compound  case  theory  remark  result
Mg at the Σ5 (001) twist grain boundary in bcc Mo  Mo-site substitution at the loosest site, GB area per solute 0.99 nm²  r2SCAN  this method missed its lab check  segregation energy from substitutional solution in bulk molybdenum (negative when the solute is bound) -0.33 eV
gaseous CH3CF2CH3  name: 2,2-difluoropropane  CCSD(T)//ωB97X-D3(BJ)  -  ionisation energy (vertical) 12.31 eV; ionization energy (adiabatic) 11.26 eV
ordinary In–O bond in the vicinity of the interface of amorphous HfO2 on amorphous In3GaZn2O8  2.3 Å into the amorphous In3GaZn2O8 from interface 1, total charge 0, reaction: among the atoms of In-O + HF, a step that breaks O-H and forms O-H  RPBE  one path at one site in one model; a more direct path may be much lower; not checked against measurements  E_TS relative to neutral site + HF(g) 2.02 eV
SiClI2* → SiClI* + I* on the Si-terminated C54-TiSi2(111) surface  -  rev-vdW-DF2  this method missed its lab check  E_a from the adsorbed reactant 0.11 eV